First-principles data

Crystal & Symmetry & Case & Functional & Remark & Result \\
\hline
interstitial La in amorphous Ru50Zr50 & - & relaxed from the largest voids, site-averaged & DFT-r2SCAN & a learned potential made the glass & net Bader charge on La in the relaxed resting position 0.85 e; atoms-in-molecules (AIM) volume of La at its stable site 21.0 Å^3; La magnetic moment at the energy minimum 0 Bohr magnetons; distance from La to its nearest neighbor at rest 2.65 angstrom \\
A-La2O3 & - & Y_La-O_i associate, charge state -2, at the O site coordinated by 4 La at 2.37–2.45 Å & DFT-r2SCAN & - & net Bader charge of one lanthanum atom located 3.1 Å from the centre of the defect 2.07 e; net Bader charge of one oxygen atom located 3.3 Å from the centre of the defect -1.36 e; net Bader charge of one oxygen atom located 3.4 Å from the centre of the defect -1.41 e; net Bader charge of one lanthanum atom located 3.8 Å from the centre of the defect 2.08 e; net Bader charge of one lanthanum atom located 4.2 Å from the centre of the defect 2.06 e; net Bader charge of one lanthanum atom located 4.3 Å from the centre of the defect 2.08 e \\
NiAl & Pm-3m & La on Ni's site & DFT-r2SCAN & - & partial charge on lanthanum from Bader analysis 0.48 e; La magnetic moment 0 Bohr magnetons; trace of the relaxation volume tensor 27.4 Å^3; minimum La-Al distance 2.78 angstrom; minimum La-Ni distance 2.87 angstrom \\